Simulation summary

Within HSEsol, MgCd₂Zn₂S₅ (magnesium cadmium zinc sulfide) (space group #44) is found to have a transverse elastic wave velocity in the polycrystal of 2.428 km/s and a θ_D from elastic constants of 290.2 K.
intermetallic Hf₃ZrV₄Sn₄ (space group #38) was studied in SevenNet-0 (machine-learned potential) (remark: doubtful: it relaxed to a cell whose proportions differ from the given one's by over 8%), where its transverse elastic wave velocity in the polycrystal equals 1.209 km/s and its θ_D from elastic constants equals 149.8 K.
Sr₂Ca₄GeO₈ (space group #139) was studied in SevenNet-0+D3(BJ) (machine-learned potential), where its transverse elastic wave velocity in the polycrystal equals 3.821 km/s and its θ_D from elastic constants equals 513.6 K.
Within PBEsol, BaSr3AsSbBr2 (space group Pm) is found to have a transverse elastic wave velocity in the polycrystal of 1.779 km/s and a θ_D from elastic constants of 180.2 K.
Within PBEsol, Sr₂CaSb₂ (strontium calcium antimonide) (space group #36) is found to have a transverse elastic wave velocity in the polycrystal of 1.724 km/s and a θ_D from elastic constants of 173.0 K.
Within PBEsol, KAg₂Cl₃ (potassium silver chloride) (space group #71) is found to have a transverse elastic wave velocity in the polycrystal of 1.310 km/s and a θ_D from elastic constants of 151.3 K.
Al₇P₂AsSb₄ (space group #160) was studied in PBEsol, where its transverse elastic wave velocity in the polycrystal equals 2.978 km/s and its θ_D from elastic constants equals 334.9 K.
AlGaPBi (space group #9) was studied in PET-MAD-S 1.6 (machine-learned potential), where its transverse elastic wave velocity in the polycrystal equals 2.495 km/s and its θ_D from elastic constants equals 280.3 K.
Mo₃As₂P (space group #190) was studied in PET-OMat-S (machine-learned potential), where its transverse elastic wave velocity in the polycrystal equals 3.808 km/s and its θ_D from elastic constants equals 502.1 K.
Within PET-MAD-S 1.6 (machine-learned potential), Sr₂IrPtGe₆ (strontium iridium platinum germanide) (space group #38) is found to have a transverse elastic wave velocity in the polycrystal of 2.060 km/s and a θ_D from elastic constants of 251.0 K.
In₂GaAl₂N₅ (indium gallium aluminum nitride) (space group #160) was studied in PBEsol, where its transverse elastic wave velocity in the polycrystal equals 3.741 km/s and its θ_D from elastic constants equals 534.5 K.
Within MACE-MPA-0 (machine-learned potential), V3Si5Ge (space group C2) is found to have a transverse elastic wave velocity in the polycrystal of 5.175 km/s and a θ_D from elastic constants of 726.7 K.